formula & space group & functional & result \\
\hline
N6Sc5V & #12 & r2SCAN & EFG tensor eigenvalue Vzz for V -3.47 ×10²¹ V/m²; EFG asymmetry parameter η at the V site 0.85; absolute value of eQV_zz/h at the vanadium nucleus 4.36 MHz; highest ν_NQR(V) 0.862 MHz \\
BaSi2Sr & #26 & r2SCAN & avg. Bader vol. (Ba) 30.0 Å³; avg. Bader vol. (Sr) 22.4 Å³; avg. Bader vol. (Si) 33.0 Å³ \\